DFT results

Within HSE06 on r2SCAN geometries, a Zn atom (neighbours O at 1.91, 1.99 and 1.99 Å; nearest metal Zn at 2.79 Å; 2.22 Å from the defect) at an O vacancy (charge +1; the missing O was bonded to 3 In and 1 Zn; nearest metals In at 1.9 Å, Zn at 2.2 Å, In at 2.5 Å, In at 2.8 Å and In at 2.9 Å) in reduced-density amorphous InGaZnO<sub>4</sub> (ρ = 5.53 g cm⁻³) (remark: a learned potential made the glass; this form is never the stable one in HSE06) is found to have a s-projected atomic spin population (PAW sphere) of 0.040 electrons, a p contribution to the atom's net spin in its projector augmented-wave (PAW) sphere of 0.043 electrons and an atomic d spin population ρ<sub>d</sub> within the PAW radius of 0.014 electrons.
Within GGA-PBEsol, P migration by the interstitial mechanism in Si2N2O (space group Cmc21) (path: the lowest for long-range travel along one line, charge -1) (remark: not checked against measurements) is found to have a migration energy barrier of 1.20 eV, a ΔV<sub>m</sub> (> 0 if the migration barrier rises under compression) of -4.2 Å3, a ∂E<sub>m</sub>/∂ε<sub>biax</sub> in the (001) plane, tensile strain positive of 88 meV/% and a strain derivative of the migration barrier for uniaxial stress along [100] (tensile strain positive) of 31 meV/%.
The complex formed by a native Si interstitial and a substitutional B impurity in diamond cubic silicon (charge 0, spin 1/2, about Cs symmetry, nucleus: B with 4 Si at 1.98 to 2.14 Å, part of the defect and with the most spin) was studied in PBEsol on HSE06 geometries (remark: this charge is never the stable one), where its isotropic ¹¹B hyperfine coupling constant equals 24.5 MHz, its ¹¹B anisotropic hyperfine constant b (A∥ = a + 2b) equals 15.2 MHz, its ¹¹B quadrupolar coupling constant C<sub>Q</sub> equals -1.23 MHz and its N↑ − N↓ in the atom's Voronoi cell equals 0.262 electrons.
an otherwise bare NiSi(010) slab (Pnma, with b the smallest lattice parameter) carrying 7.1 Cl adatoms per nm² (1.13 nm² supercell) was studied in r2SCAN+rVV10 (remark: a rebuilt layer, which a real surface needn't reach; from a provisional projection; the starting surface has a lower form), where its initial-state average ICOHP of the back bonds to Si left unbroken, for surface Ni that gains 1 added Cl neighbours equals -2.13 eV and its back-bond strength as mean ICOHP after modification, intact Ni–Si bonds of surface Ni bonded to 1 added Cl equals -2.37 eV.
Ru(CH<sub>2</sub>CHCHCH<sub>2</sub>)* → Ru(CH<sub>2</sub>CHCHCH)* + H* on Ru(10-15) was studied in harmonic transition-state theory on rev-vdW-DF2 (remark: this method missed its lab check on barriers), where its log10 k<sub>f</sub>(200 °C) in s⁻¹ equals 7.9, its log10 k<sub>f</sub>(300 °C) in s⁻¹ equals 8.7, its log10 k<sub>f</sub>(400 °C) in s⁻¹ equals 9.4 and its log10 k<sub>b</sub> (s⁻¹ per site, unit coverages) at 300 °C equals 5.7.
A Si atom (bonded to 3 O at 1.58 to 1.74 Å and 1 N at 1.69 Å; 1.8 Å from the defect's centre; 1.6 Å into the amorphous Si4O5N2 from the interface) at an N vacancy (charge +1; 3.0 Å into the amorphous Si4O5N2 from the interface) in a stack of Si<sub>4</sub>O<sub>5</sub>N<sub>2</sub> on (001) silicon was studied in r2SCAN ΔSCF on HSE06 geometries (remark: atoms' shifts narrowly missed their lab check; one small model of the interface; atoms move off their sites; the frozen core made Si's shifts 12% too large in test molecules), where its Si 2p BE shift vs. the same atom without the defect equals 1.53 eV.
Interstitial H (H<sub>i</sub>) diffusion in AlTa<sub>2</sub>C (space group P6<sub>3</sub>/mmc, no. 194) (highest saddle point for diffusion in the (001) plane, H coordinated by 2 Al and 1 Ta) was studied in r²SCAN, where its Bader charge on H equals -0.91 e and its QTAIM atomic basin volume of H equals 6.8 Å3.
Within scalar-relativistic MP2, the beryllium–tin neutral-atom pair in isolation (lowest electronic state found, classical scattering, repulsive part of the potential, vs. center-of-mass energy) (remark: not checked against measurements) is found to have a momentum-transfer cross section at 100 eV of 2.48 Å², a momentum-transfer cross section at 300 eV of 1.35 Å², a momentum-transfer cross section at 1000 eV of 0.591 Å² and a momentum-transfer cross section at 3000 eV of 0.245 Å².